## ScInAl2O6 (space group R32), R32 site ordering, fraction of unlike pairs = 100%
MACE-MPA-0 (machine-learned potential) results
V/N: 10.6 Å³/atom

## InGaSSe (space group R3m)
MACE-MPA-0+D3(BJ) (machine-learned potential) results
V/N: 26.2 Å³/atom

## CuZr (space group Cm), under uniaxial strain of +0.8% in the [100] direction
MACE-MPA-0 (machine-learned potential) results
V/N: 17.8 Å³/atom

## Mg2Cd2Te3Se (space group C2), -1.5% biaxial strain in the (001) plane
PET-MAD-S 1.6 (machine-learned potential) results
V/N: 32.1 Å³/atom

## ScNiP (space group F-43m)
GGA-PBEsol results
V/N: 14.7 Å³/atom

## Cu2Ni (space group I4/mmm)
GGA-PBE results
V/N: 11.5 Å³/atom

## Ru2NiCu (space group Cm)
DFT-LDA results
V/N: 12.0 Å³/atom

## Li6ZnO4 (space group P42/nmc), +1% (001) biaxial strain
rigid-ion Morse (force field) results
V/N: 9.1 Å³/atom